- RuBC in Amm2: DFT-HSE06 (remark: doubtful: the cell and its end members may not have kept one structure) enthalpy of mixing ΔH_mix from the Pmmn end members RuB2 and RuC2 177.6 meV atom⁻¹